Relaxed structures from a DFT study of a free-standing (100) film of 6 cation layers cut from cubic (fluorite, Fm-3m) CeO2; with 3 HF taken up on each face per 29 Å² cell

They can include metastable forms, forms that only their symmetry keeps from distorting, and reference structures, such as a clean host or a free molecule. Many lattices were held, and may come from another functional. Learned potentials proposed many of the starting structures, and made any amorphous part.

A film (12 Ce, 6 F, 6 H and 24 O atoms), relaxed in r2SCAN+rVV10:
48
Lattice="5.4268 0 0 0 5.4268 0 0 0 34.9" pbc="T T F"
H 0.814 2.035 7.014
O 0.158 2.685 7.289
H 4.97 2.18 7.848
H 0.766 3.432 8.612
F 1.603 1.104 9.435
F 4.297 1.576 9.399
O 1.074 3.775 9.503
F 3.827 4.306 9.451
Ce 0.013 5.401 10.649
Ce 2.703 2.715 10.653
O 4.052 1.325 12
O 1.339 1.387 12.02
O 4.115 4.038 12.027
O 1.408 4.107 12.038
Ce 2.73 0.002 13.379
Ce 0.014 2.712 13.375
O 1.375 1.354 14.735
O 4.089 1.361 14.727
O 1.369 4.066 14.739
O 4.083 4.074 14.738
Ce 2.728 2.715 16.092
Ce 0.016 5.426 16.092
O 1.372 1.358 17.448
O 4.085 1.356 17.445
O 1.372 4.072 17.45
O 4.085 4.069 17.453
Ce 2.728 0.001 18.806
Ce 0.016 2.713 18.806
O 1.368 1.353 20.158
O 4.082 1.36 20.16
O 1.374 4.067 20.164
O 4.089 4.074 20.171
Ce 2.729 2.715 21.52
Ce 0.013 5.425 21.523
O 4.113 1.324 22.872
O 1.406 1.395 22.859
O 4.052 4.037 22.898
O 1.338 4.1 22.878
Ce 2.702 0 24.245
Ce 0.01 2.687 24.249
O 1.068 1.058 25.391
F 3.824 1.592 25.449
F 1.602 3.815 25.464
F 4.294 4.289 25.501
H 0.761 0.716 26.283
H 4.968 4.892 27.051
O 0.156 5.398 27.61
H 0.812 4.749 27.886

A film (12 Ce, 6 F, 6 H and 24 O atoms), relaxed in r2SCAN+rVV10:
48
Lattice="5.4268 0 0 0 5.4268 0 0 0 34.8" pbc="T T F"
H 5.196 3.533 7.017
O 0.669 3.203 7.113
H 0.567 2.415 7.671
H 1.314 4.03 8.438
F 1.076 1.612 9.316
F 4.33 3.795 9.338
F 3.816 1.098 9.36
O 1.583 4.297 9.363
Ce 2.709 2.719 10.547
Ce 0.004 5.412 10.552
O 1.387 1.328 11.902
O 4.102 1.386 11.926
O 1.333 4.045 11.936
O 4.041 4.097 11.913
Ce 2.715 0.003 13.273
Ce 0.001 2.713 13.276
O 1.355 1.362 14.625
O 4.068 1.357 14.635
O 1.361 4.076 14.638
O 4.075 4.07 14.629
Ce 0.001 0.003 15.989
Ce 2.715 2.718 15.989
O 1.359 1.362 17.341
O 4.072 1.362 17.346
O 1.357 4.075 17.348
O 4.07 4.076 17.346
Ce 2.713 0.007 18.702
Ce 0.002 2.719 18.702
O 1.353 1.36 20.054
O 4.068 1.367 20.057
O 1.36 4.075 20.06
O 4.074 4.081 20.065
Ce 5.425 0.006 21.417
Ce 2.715 2.723 21.414
O 4.101 1.333 22.767
O 1.394 1.403 22.755
O 4.037 4.046 22.792
O 1.324 4.109 22.773
Ce 2.688 0.011 24.138
Ce 5.424 2.697 24.143
O 1.056 1.07 25.289
F 3.809 1.604 25.34
F 1.589 3.826 25.356
F 4.283 4.301 25.392
H 0.75 0.727 26.18
H 4.959 4.897 26.942
O 0.143 5.405 27.503
H 0.799 4.759 27.783

A film (12 Ce, 6 F, 6 H and 24 O atoms), relaxed in r2SCAN+rVV10:
48
Lattice="5.4268 0 0 0 5.4268 0 0 0 34.6" pbc="T T F"
H 5.182 3.52 6.991
O 0.658 3.198 7.075
H 0.569 2.403 7.624
H 1.304 4.022 8.394
F 3.816 1.1 9.312
F 1.077 1.604 9.268
F 4.321 3.796 9.29
O 1.576 4.291 9.318
Ce 2.705 2.716 10.503
Ce 5.426 5.409 10.507
O 1.381 1.324 11.858
O 4.096 1.382 11.882
O 1.329 4.041 11.893
O 4.038 4.092 11.869
Ce 5.423 2.708 13.233
Ce 2.711 5.424 13.23
O 1.351 1.356 14.582
O 4.065 1.351 14.593
O 1.357 4.07 14.598
O 4.071 4.064 14.585
Ce 2.711 2.712 15.947
Ce 5.425 5.424 15.947
O 1.356 1.355 17.298
O 4.069 1.355 17.307
O 1.354 4.068 17.31
O 4.067 4.068 17.301
Ce 5.425 2.711 18.661
Ce 2.712 5.426 18.661
O 1.353 1.353 20.01
O 4.066 1.358 20.023
O 1.358 4.066 20.026
O 4.072 4.072 20.014
Ce 2.713 2.714 21.375
Ce 5.426 5.425 21.378
O 4.099 1.33 22.739
O 1.38 1.381 22.715
O 4.041 4.041 22.725
O 1.329 4.098 22.75
Ce 2.711 0.013 24.101
Ce 0.006 2.706 24.105
O 1.136 1.133 25.29
F 3.818 1.625 25.318
F 1.632 3.82 25.34
F 4.321 4.322 25.295
H 1.41 1.403 26.214
H 2.139 3.023 26.987
O 2.056 2.225 27.533
H 2.961 1.906 27.609
